First-principles data

TaN(100) (cubic, clean, distorted), surface Ta atom (bonded to 5 N, and to Cl of the adsorbate; 0.6 Å below the adsorbate-free surface's top heavy atom; one of 4 alike) beside reacted SnCl4 (split into Cl2Sn (on Ta) and 2 × Cl (on Ta)), adsorbate coverage of 0.65 per nm² by PBEsol ΔSCF on r2SCAN+rVV10 geometries (remark: its lab check passed, but had no case like this; the thin slab distorts; the surface is metastable, as it has a lower form; the slab is probably too thin, so it may be 0.4 eV off; other products may be lower) -> Ta 4f7/2 CLS relative to the substrate component -0.03 eV